Q: What does DFT (PBEsol) give for a neutral Sn-site vacancy (VSn) in Mg₂SnSiN₄ (space group P222₁) (32-site supercell) (remark: doubtful: two programs disagree under PBEsol)?
A: The total magnetic moment per cell is 4 Bohr magnetons.

Task: estimate the DFT (PBEsol) result for Y₃AuZn₂ (space group P4/mmm).
Answer: E_form -0.5 eV atom⁻¹

Q: What does rVV10 give for neutral Se on the Sn site (SeSn) (site 2 of 3) in Sn₃PtS₄Se₄ (space group P1) (24-atom supercell, referenced to the pure elements)?
A: The formation energy E_f is 1.7 eV.

Task: estimate the DFT (PBEsol) result for Ta₅Ru (space group P4/mmm).
Answer: density of states within about 0.2 eV of the Fermi energy 0.711 states/eV per atom

Task: estimate the r2SCAN meta-GGA result for Ga₃Al₃As₂Sb₄ (space group Pmm2).
Answer: unit-cell parameter a 4.242 Å, length of lattice vector b 12.74 Å and unit-cell parameter c 5.980 Å

Q: What does HSE06 hybrid DFT give for substitutional Rh on the Ta site (RhTa) (site 1 of 2) in triclinic BiTaO₄ (1/4 substitution) (remark: doubtful: it includes the strain energy of another functional's geometry)?
A: The substitution energy E_sub is 9.5 eV.

Q: What does DFT (PBEsol) give for the (101̄0) face of Ni₅Si (space group P6̄2m) (d_slab = 7.3 Å)?
A: The specific surface energy is 2.7 J m⁻².

Task: estimate the HSE06+D3 result for PtSeS (space group P2/m).
Answer: ρ 8.251 g/cm3, mean nearest-neighbour distance 2.408 Å, unit-cell parameter a 6.240 Å, length of lattice vector b 3.602 Å, unit-cell parameter c 11.14 Å and β angle of the conventional unit cell 100.3 degrees

Task: estimate the r2SCAN meta-GGA result for a neutral Nb-site vacancy (VNb) in ScSi₂NbO₈ (space group I4̄) (48-site supercell).
Answer: average outward displacement of the defect's nearest neighbors 0.239 Å and maximum change in position of a host atom 0.529 Å

Task: estimate the DFT (PBEsol) result for the (0001) surface of Cu2HfP2 (space group P-3m1) (12.1 Å film).
Answer: specific surface energy 0.8 J m⁻²

Q: What does DFT (PBEsol) give for a neutral Ni-site vacancy (v_{Ni}) (12-fold site) in VNi₅In (space group P4/mmm) (28-site supercell)?
A: The density of states within about 0.4 eV of the Fermi energy is 0.711 states/eV per atom.

Q: What does DFT-LDA give for TiCu₅Au₄ (space group C2/m) (remark: doubtful: it includes the strain energy of another functional's geometry)?
A: The mixing enthalpy with respect to C2/m TiAu₉ and C2/m TiCu₉ is -35.69 meV atom⁻¹.

Q: What does r2SCAN meta-GGA give for W₃MoO₁₂ (space group Pmm2)?
A: The computed largest energy gap near the Fermi level is 0.668 eV and the computed E_gap (HOMO-LUMO) is 0.668 eV.

Task: estimate the r2SCAN meta-GGA result for the (010) face of Ag₂AsSe₃ (space group Imm2) (d_slab = 18.0 Å).
Answer: density of states within about 0.2 eV of the Fermi energy 0.404 states/eV per atom

Task: estimate the DFT (PBEsol) result for substitutional Sb on the Se site (SbSe) (5-fold site) in In₄Se₃S₂ (space group C2/m) (with 11.1% antimony).
Answer: density of states within about 0.4 eV of the Fermi energy 0.230 states/eV per atom

Q: What does DFT (PBEsol) give for Mn₁₂SiGe₃ (space group Pm3̄m) (remark: doubtful)?
A: The E_form is -0.2 eV atom⁻¹.